Simulation summary

When Y$_2$Zr$_4$In$_3$N$_3$ (No. 15) is calculated with r²SCAN, the Y 4d orbital occupancy per atom is 1.9, the centre of gravity of the occupied Y 4d states with respect to the Fermi energy is -2.61 eV, the Zr 4d orbital occupancy per atom is 2.7, the centre of gravity of the occupied Zr 4d states with respect to the Fermi energy is -2.72 eV, the In 5s orbital occupancy per atom is 1.1 and the centre of gravity of the occupied In 5s states with respect to the Fermi energy is -5.89 eV.
When Li$_4$Ga$_3$Si$_3$O$_{12}$Cl (No. 218) is calculated with r²SCAN, the O 2p orbital occupancy per atom is 5.1, the centroid of the occupied O 2p PDOS (E$_{VBM}$ = 0) is -2.03 eV, the Cl 3p orbital occupancy per atom is 5.7 and the centroid of the occupied Cl 3p PDOS (E$_{VBM}$ = 0) is -0.11 eV.
We ran r²SCAN on PuPt$_2$GeH (No. 63) and found that its Pu 6d orbital occupancy per atom is 2.3, its centre of gravity of the occupied Pu 6d states with respect to the Fermi energy is -3.69 eV, its Pu 5f orbital occupancy per atom is 5.4, its centre of gravity of the occupied Pu 5f states with respect to the Fermi energy is -1.10 eV, its Pt 5d orbital occupancy per atom is 9.0 and its centre of gravity of the occupied Pt 5d states with respect to the Fermi energy is -3.79 eV.
When CaPtCl$_6$ (No. 15) is calculated with r2SCAN+rVV10, the Pt 5d orbital occupancy per atom is 8.0, the centroid of the occupied Pt 5d PDOS (E$_{VBM}$ = 0) is -3.46 eV, the Cl 3p orbital occupancy per atom is 5.4 and the centroid of the occupied Cl 3p PDOS (E$_{VBM}$ = 0) is -2.04 eV.
When Mg$_4$Ru$_2$GeSi (No. 187) is calculated with r²SCAN, the Ru 4d orbital occupancy per atom is 7.9, the centre of gravity of the occupied Ru 4d states with respect to the Fermi energy is -2.10 eV, the Ge 4s orbital occupancy per atom is 1.5, the centre of gravity of the occupied Ge 4s states with respect to the Fermi energy is -9.13 eV, the Ge 4p orbital occupancy per atom is 3.3 and the centre of gravity of the occupied Ge 4p states with respect to the Fermi energy is -3.44 eV.
When BiCr$_2$GeO$_8$ (No. 65) is calculated with r2SCAN+U, the Bi 6s orbital occupancy per atom is 1.0, the centre of gravity of the occupied Bi 6s states with respect to the Fermi energy is -10.07 eV, the Bi 6p orbital occupancy per atom is 1.1, the centre of gravity of the occupied Bi 6p states with respect to the Fermi energy is -5.34 eV, the Cr 3d orbital occupancy per atom is 4.0 and the centre of gravity of the occupied Cr 3d states with respect to the Fermi energy is -2.80 eV.
When Cr$_5$Mn$_6$Al (No. 65) is calculated with r²SCAN, the Cr 3d orbital occupancy per atom is 5.1, the centre of gravity of the occupied Cr 3d states with respect to the Fermi energy is -2.76 eV, the Mn 3d orbital occupancy per atom is 5.5, the centre of gravity of the occupied Mn 3d states with respect to the Fermi energy is -3.61 eV, the Al 3p orbital occupancy per atom is 3.0 and the centre of gravity of the occupied Al 3p states with respect to the Fermi energy is -3.50 eV.
We ran r2SCAN+U on RbTlUCl6 (P-31c) and found that its U 5f orbital occupancy per atom is 2.7, its centroid of the occupied U 5f PDOS (E$_{VBM}$ = 0) is -0.82 eV, its Cl 3p orbital occupancy per atom is 5.4 and its centroid of the occupied Cl 3p PDOS (E$_{VBM}$ = 0) is -2.44 eV.